Calculated properties

With BEEF-vdW, we obtain for Zr₃Te₅Se (R3, No. 146) (remark: without LO-TO splitting) a top zone-centre optical mode of 213 cm^-1.
Calculations on ordered In₀.₂Al₀.₈Sb₀.₂As₀.₈ (R3m, No. 160) ((112̄0)-plane biaxial strain: +0.5%) with HSE06 hybrid DFT (remark: without LO-TO splitting) yield a top zone-centre optical mode of 379 cm^-1.